DFT results

Y<sub>6</sub>PTe<sub>5</sub> (C2/m); r2SCAN+rVV10; D(E<sub>F</sub>) with spin-orbit interaction: 0.48 per eV per atom
PaTc<sub>2</sub>Al (P4/mmm); r²SCAN; D(E<sub>F</sub>) with spin-orbit interaction: 0.81 per eV per atom